the gas-phase reaction MoO2Cl → MoOCl + O / ωB97M-V//PBE0-D3(BJ) (remark: not checked against measurements) / reaction enthalpy at 298 K: 589.4 kJ/mol
MoSi2 [I4/mmm, no. 139], vacancy-assisted Al migration, Si-site substitutional–vacancy pair, vacancy also on the Si site / r2SCAN / Bader charge of Al (in the lowest state): 1.86 e / magnetic moment of Al (in the lowest state): 0.0 μB / relaxation volume (in the lowest state): -0.1 Å³ / shortest Al-Si distance (in the lowest state): 2.56 Å / shortest Al-Mo distance (in the lowest state): 2.60 Å
WF6 adsorbed on Ir(111), with a quarter layer of O in fcc hollows (2×2), coverage 0.98 per nm², intact / vdW-DF2 (remark: not checked against measurements; partly dissociated, with a bond stretched by over 18%; a bond of the surface opens) / adsorption energy (negative if bound): -0.35 eV
Ge-alloyed polar Pca2₁ ZrO2 with Ge on 6.25% of cation sites, film orientation (001), 0% biaxial strain, Zr30Ge2O64 simulation cell, one quasi-random structure / r2SCAN+rVV10 / density: 5.990 g/cm³ / effective polar phonon frequency: 291 cm-1
an extra F atom in amorphous TiN, mean over cells, without zero-point energy / r2SCAN (remark: not checked against measurements; a cell of the glass isn't fully settled; a most stable site has a host atom moved to another place, and a lower one may have been missed; for H in metallic glasses such barriers are mostly above the measured ones; a learned potential made the glass) / activation energy of diffusion: 2.91 eV
pseudomorphic Co on Pt(110) / r2SCAN+rVV10 (remark: this method missed its lab check on wetting; the slab's magnetism may be an artefact) / binding energy per atom of the first monolayer against free atoms (positive if bound): 5.34 eV / energy per atom to bury the first monolayer under the substrate's top layer: 0.13 eV
gas-phase reaction Rh(allyl)(C2H4)2 → Rh(allyl)(C2H4) + C2H4 / a collision-limit estimate on CCSD(T)//PBE0-D3(BJ) (remark: not checked against measurements) / log10 of an upper bound on the high-pressure rate constant in s⁻¹ (200 °C): 4.5 / log10 of an upper bound on the high-pressure rate constant in s⁻¹ (300 °C): 7.0 / log10 of an upper bound on the high-pressure rate constant in s⁻¹ (400 °C): 8.6
Al2O3, primary knock-on oxygen atom, corundum lattice, primary knock-on atom with 4 bonds to Al, 190-atom simulation cell at 0 K, initial velocity along [0.96 -1 0.04 0.74], 29° off the direction of a bond partner, impact parameter 0.8 Å for the O atom 2.6 Å ahead / r2SCAN molecular dynamics (remark: this method missed its lab check in oxides; from the kinematics of one head-on collision with a free atom) / minimum H ion energy to give the threshold recoil (for any lasting damage): 201 eV / minimum He ion energy to give the threshold recoil (for any lasting damage): 70.0 eV / minimum B ion energy to give the threshold recoil (for any lasting damage): 46.5 eV / minimum F ion energy to give the threshold recoil (for any lasting damage): 45.1 eV / minimum Ar ion energy to give the threshold recoil (for any lasting damage): 54.9 eV / minimum As ion energy to give the threshold recoil (for any lasting damage): 77.2 eV
a-In–Ga–Zn–O with cation ratio In:Ga:Zn = 2:2:1, In atom (bonded to 5 O; 3.78 Å from the defect) at interstitial H (charge -1; as a hydroxyl; nearest metals In at 2.6 Å, In at 2.8 Å, In at 2.9 Å, Ga at 3.0 Å and In at 3.1 Å) / HSE06 on r2SCAN geometries (remark: such values missed their lab check, which had only other elements; a learned potential made the glass; the structure isn't a minimum in HSE06; metals trap two of the electrons, and in HSE06 such forms are almost never as stable as charge +1; includes a lasting rearrangement of the glass) / quadrupole coupling C_Q of ¹¹⁵In: 158 MHz
potassium–calcium neutral-atom pair in isolation, lowest-energy electronic solution found, head-on encounter, energy as E_CM / scalar-relativistic PBE0 (remark: not checked against measurements) / distance of closest approach (at 1 eV): 2.792 Å / distance of closest approach (at 3 eV): 2.196 Å / distance of closest approach (at 10 eV): 1.710 Å / distance of closest approach (at 30 eV): 1.349 Å / distance of closest approach (at 100 eV): 0.982 Å / distance of closest approach (at 300 eV): 0.727 Å
a-SiO2 slab with 4.1 surface OH per nm², reaction O-[C3H9Si]* + HfCp(NMe2)3 → O-Hf(C5H5)(NMe2)2* + [C3H9Si]NMe2 (HfCp(NMe2)3 = (cyclopentadienyl)tris(dimethylamido)hafnium) at a full inhibitor layer of (dimethylamino)trimethylsilane (bound by SiMe3(NMe2) + H* → SiC3H9* + C2H7N; 2.8 per nm²), 1.45 nm² surface unit cell / ωB97M-V//r2SCAN+rVV10 (remark: not checked against measurements; one patch of a glass that a learned potential made; the slab has a lower form) / reaction energy (from the separated reactants to the adsorbed products): -0.46 eV / reaction energy (from the separated reactants to the separated products): -0.30 eV
e + AlFI → I + AlF+ + 2e (dissociative ionization, gas phase) / ωB97M-V//ωB97X-D3(BJ) (remark: not checked against measurements) / thermochemical threshold energy at 0 K: 10.97 eV